{"formula": "AgNiIrBa", "sg": "R3m", "xc": "LDA", "average DOS within approximately ±0.2 eV of the Fermi level [states/eV per atom]": 0.728, "average Fermi velocity [10⁵ m/s]": 2.216}
{"formula": "CuAg", "sg": "Pmmn", "xc": "PBEsol", "average DOS within approximately ±0.2 eV of the Fermi level [states/eV per atom]": 0.321, "average Fermi velocity [10⁵ m/s]": 10.14, "polycrystalline shear modulus in the Voigt-Reuss-Hill approximation [GPa]": 34.93, "Young's modulus (Voigt–Reuss–Hill average) [GPa]": 96.47, "Poisson's ratio (Hill)": 0.381, "longitudinal acoustic velocity (polycrystalline average) [km s⁻¹]": 4.257}